[OFR2] Au2 Ba1 Mg2 (I4/mmm), substitutional Li impurity at the Au site, 1 in every 10 substituted (remark: doubtful: it includes the strain energy of another functional's geometry): energy of substitution = 1.50 eV
[DFT (PBEsol)] Cu1 Fe1 Zr3 (C2/m), (100) surface, slab thickness = 7.8 Å: surface energy σ = 1.87 J/m^2
[r2SCAN meta-GGA] Ga1 Ir1 V6 (Pm-3), neutral vanadium-site vacancy, supercell of 32 atoms: average outward displacement of the defect's nearest neighbors = -0.012 angstrom, maximum host-atom displacement Δr_max = 0.118 angstrom
[r2SCAN meta-GGA] Hf2 Nb1 O8 Sc1 (I-4), neutral Sc-on-Hf antisite defect (8-fold site), 24-atom cell, μ_i = μ_i(pure element) (remark: doubtful): defect formation enthalpy ΔH_f = 2.95 eV
[DFT (PBEsol)] FeCu4Se4 (I-42m): total magnetic moment per atom = 0.44 μ_B/atom
[r2SCAN meta-GGA] HfZrAsP (P-3m1), (11-20) surface, 5.5 Å film: work function Φ = 4.03 eV
[r²SCAN+SOC] In4 La3 Mg2 (C2/m), (110) surface, slab thickness = 9.0 Å (remark: doubtful: it includes the strain energy of another functional's geometry): surface energy σ = 0.82 J/m^2
[HSE06 hybrid DFT] Bi1 F6 Rb3 (R3), neutral Rb-site vacancy (site 2 of 3), supercell of 30 atoms: average outward displacement of the defect's nearest neighbors = 0.179 angstrom, maximum host-atom displacement Δr_max = 1.210 angstrom
[r²SCAN+SOC] Cu9 Ge1 Zn2 (P4/mmm): average DOS within approximately ±0.4 eV of the Fermi level = 0.278 states/eV per atom
[vdW-DF-cx] LiZnCl3 (C2/m), sheet, 2 layers: cleaving energy = 0.28 J/m^2
[rMS-RPBEl] Pd1 Sr4 Zn3 (Pmm2), neutral Zn self-interstitial, supercell of 32 atoms: average DOS within approximately ±0.4 eV of the Fermi level = 0.650 states/eV per atom
[HISS] Sc4NiCu3 (P4/mmm), (110) surface, 6.7 Å film: average DOS within approximately ±0.2 eV of the Fermi level = 0.648 states/eV per atom